{"compound": "amorphous Ga-Zn oxide (Ga:Zn = 1:2)", "system": "Zn atom (bonded to 4 O; 2.55 Å from the defect) at interstitial H (charge +1; as a hydroxyl; nearest metals Ga at 2.4 Å, Zn at 2.5 Å, Zn at 2.5 Å, Zn at 2.7 Å and Zn at 2.7 Å)", "method": "LAK on r2SCAN geometries", "remark": "such values missed their lab check; a learned potential made the glass; includes a lasting rearrangement of the glass", "C_Q(⁶⁷Zn) [MHz]": 24.7}
{"compound": "InGaZnO4 (amorphous, low density, 5.24 g/cm³)", "system": "Zn atom (bonded to 3 O and 1 H; to 4 O without the defect; 1.82 Å from the defect) at an O vacancy holding two H (charge 0; as two H on metals; the missing O was bonded to 1 In, 1 Ga and 1 Zn; nearest metals Ga at 1.7 Å, Zn at 2.0 Å, In at 2.6 Å, Zn at 3.0 Å and In at 3.6 Å)", "method": "DFT (r2SCAN)", "remark": "such values missed their lab check; a learned potential made the glass; includes a lasting rearrangement of the glass", "C_Q(⁶⁷Zn) [MHz]": 28.3, "η (EFG)": 0.48}
{"compound": "In-Zn-O in the amorphous phase (In:Zn at. ratio 1:5)", "system": "Zn atom (bonded to 4 O; 3.06 Å from the defect) at an O vacancy (charge +2; the missing O was bonded to 4 Zn; nearest metals Zn at 2.1 Å, Zn at 2.4 Å, Zn at 2.5 Å, Zn at 3.1 Å and Zn at 3.2 Å)", "method": "LAK on r2SCAN geometries", "remark": "such values missed their lab check; a learned potential made the glass; includes a lasting rearrangement of the glass", "C_Q(⁶⁷Zn) [MHz]": 24.5}
{"compound": "In-Zn-O in the amorphous phase (In:Zn at. ratio 1:3)", "system": "Zn atom (bonded to 5 O; 3.93 Å from the defect) at interstitial H (charge +1; as a hydroxyl; nearest metals Zn at 2.2 Å, Zn at 2.3 Å, Zn at 2.5 Å, Zn at 2.7 Å and Zn at 2.7 Å)", "method": "LAK on r2SCAN geometries", "remark": "such values missed their lab check; a learned potential made the glass", "C_Q(⁶⁷Zn) [MHz]": -7.6}
{"compound": "Ga-Zn-O in the amorphous phase (Ga:Zn at. ratio 2:1)", "system": "Zn atom (bonded to 4 O; 3.25 Å from the defect) at an O vacancy holding one H (charge +1; as H on metal; the missing O was bonded to 2 Ga and 2 Zn; nearest metals Ga at 2.2 Å, Zn at 2.4 Å, Ga at 2.4 Å, Zn at 2.6 Å and Ga at 3.5 Å)", "method": "HSE06 on r2SCAN geometries", "remark": "such values missed their lab check; a learned potential made the glass", "C_Q(⁶⁷Zn) [MHz]": -25.4}
{"compound": "In-Zn-O in the amorphous phase (In:Zn at. ratio 1:2)", "system": "Zn atom (bonded to 5 O at 1.98 to 2.19 Å), defect-free, melt-quenched sample 3", "method": "HSE06 on r2SCAN geometries", "remark": "such values missed their lab check; a learned potential made the glass", "C_Q(⁶⁷Zn) [MHz]": -7.1}
{"compound": "In-Zn-O in the amorphous phase (In:Zn at. ratio 2:1)", "system": "Zn atom (bonded to 4 O; 3.44 Å from the defect) at an O vacancy (charge 0; the missing O was bonded to 3 In and 1 Zn; nearest metals In at 1.7 Å, In at 2.2 Å, Zn at 2.3 Å, In at 2.7 Å and Zn at 3.4 Å)", "method": "HSE06 on r2SCAN geometries", "remark": "such values missed their lab check; a learned potential made the glass; it may ionize in a larger cell", "C_Q(⁶⁷Zn) [MHz]": 26.9}